HSE06 on r²SCAN geometries gives an O atom (bonded to 2 In, 1 Ga and 1 Zn; 2.91 Å from the defect) at an O vacancy (charge 0; the missing O was bonded to 2 In and 1 Zn; nearest metals In at 1.7 Å, In at 2.0 Å, Zn at 2.6 Å, Ga at 3.4 Å and Ga at 3.7 Å) in InGaZnO$_4$ in the amorphous state (remark: such values missed their lab check; a learned potential made the glass) a ¹⁷O quadrupole coupling constant (C_Q) of 3.09 MHz.